Simulation summary

compound	case	method	remark	result
aqueous cleavage of the Si-O bond of Si(C3H7)(OH)2-OSiH3 (a cluster model of a low-k film or a silane's monolayer) by HF	3 further explicit waters, etchant at 1 mol/L, associative path	r²SCAN-D4/SMD//B3LYP-D4	this method missed its lab check; in ωB97M-V/SMD it lies below a neighboring minimum, so is no barrier from that side	Gibbs free energy change from the isolated reactants to the second transition state (hydrogen transfer) at 25 °C 45.9 kJ/mol; ΔG‡ for Si-O bond cleavage via TS3 measured from the separated reactants at 25 °C 48.3 kJ/mol
C5Me5H adsorbed on α-cristobalite SiO2(101) with 4.9 single silanols per nm²	coverage 0.61 per nm², intact	r²SCAN+rVV10	-	total Bader charge summed over the adsorbate atoms, net of nuclear charge 0.07 e; vacuum level shift upon adsorption -0.25 eV
CH2NCHC(CH2)O adsorbed on Cu(111)	-	RPBE//rev-vdW-DF2	the same calculation in rev-vdW-DF2 missed its lab check	formation energy w.r.t. CH₄(g) + NH₃(g) + H₂O(g) + H₂(g) 8.05 eV
vapor-phase abstraction reaction of SiH₂Cl₂ with oxygen atoms producing SiHCl₂ and OH	-	ωB97M-V//ωB97X-D3(BJ)	-	quantum tunnelling correction factor at 100 °C from the Eckart model for the highest transition state 1.3; quantum tunnelling correction factor at 200 °C from the Eckart model for the highest transition state 1.2; quantum tunnelling correction factor at 300 °C from the Eckart model for the highest transition state 1.1; quantum tunnelling correction factor at 400 °C from the Eckart model for the highest transition state 1.1
α-Al₂O₃	Cᵢ, charge +3, spin 1/2, about C1 symmetry, nucleus: Al with 6 O at 1.83 to 2.05 Å, 2.36 Å from the atom with the most spin	DFT-HSE06	a lower, rearranged state exists; the isotropic part lacks core polarization	principal ²⁷Al hyperfine coupling of smallest magnitude -9.54 MHz; ²⁷Al principal hyperfine constant Aii (middle in magnitude) -12.4 MHz; principal ²⁷Al hyperfine coupling of largest magnitude -12.6 MHz
non-crystalline InGaZnO₄ with 6.9 surface OH groups per square nanometer	reaction [C4H9S]* + HfCl4 → Cl* + [C4H9S]HfCl3 at a full inhibitor layer of butanethiol (bound by BuSH + OH* → C4H9S* + H2O; 5.2 per nm²), less one molecule per cell,, 1.16 nm² cell	r²SCAN+rVV10	not checked against measurements; in the adsorbed product the ligand only bridges to the surface; one patch of a glass that a learned potential made; the slab has a lower form	reaction energy from the separated reactants to the adsorbed products -0.72 eV
charge-compensated Y/Ge co-doped polar orthorhombic Hf₀.₅Zr₀.₅O₂ (Pca2_1) with Y on 12.5% and Ge on 6.25% of cation sites and vacancies on 3.12% of O sites	stress-free, one quasi-random Hf13Zr13Y4Ge2O62 cell, single domain, axis 1 the long one and 3 along the polarization as counted from fluorite	DFT-HSE06	not checked against measurements; functionals disagree widely	e33 piezoelectric coefficient -0.94 C m⁻²
breakdown of CHCO already adsorbed on ruthenium (101̄5) into CH* and CO*	-	r²SCAN+rVV10//rev-vdW-DF2	the same calculation in rev-vdW-DF2 missed its lab check	energy barrier for the surface reaction from the adsorbed initial state 0.68 eV
the aqueous cleavage of the Hf-O bond of HfF3-OSi(OH)3 (a cluster model of a silicate of Hf) by HF	3 further explicit waters, etchant at 1 mol/L, a path on which the metal first binds the new group	r²SCAN-D4/SMD//B3LYP-D4	this method missed its lab check; includes the metal's uptake of water; the metal may hold too few waters; forms with a further bridge, which can be much lower, were left out	ΔG(separated reactants → product complex) at 25 °C -97.7 kJ/mol
adsorbed palladium cluster of 3 atoms on clean GaN(101̄0)	lowest form found, unreacted with the surface	r²SCAN+rVV10	this method missed its lab check	energy gain per atom on clustering of isolated adatoms (positive if clustering is favorable) 0.34 eV; E_(N−1) + E1 − EN (adsorbed clusters and isolated adatom) 0.64 eV; Eb = (E_slab + n E_atom − E_cluster/slab)/n 3.29 eV
an N vacancy near the interface of Al2O3 on GaN(0001)	4.1 Å into the GaN from interface 1, the Ga face, (0001), of GaN against Al2O3, total charge +1, reaction: the N vacancy + H2 → 2 H on its cations	DFT-r2SCAN	one path at one site in one model; the H2 is bound to the site; only H's modes are counted; not checked against measurements	change in forward barrier height due to zero-point energy, for hydrogen -0.075 eV; zero-point vibrational energy (ZPVE) correction to the forward barrier height, deuterium case -0.053 eV; ZPE(transition state) − ZPE(final state) for hydrogen -0.017 eV; ZPE correction to the reverse activation energy (D) -0.012 eV; ΔE_ZPE (reaction, H) -0.059 eV; ΔZPE of reaction for D -0.042 eV
BCl₃ adsorbed on the clean Co(0001) surface	coverage 1.19 per nm², intact	r²SCAN+rVV10	at best metastable, as a reacted form is lower in r2SCAN+rVV10	shortest Cl-Co bond length between adsorbate and surface 2.39 angstrom; shortest B-Co bond length between adsorbate and surface 2.20 angstrom; largest change in B-Cl bond length on adsorption 0.158 angstrom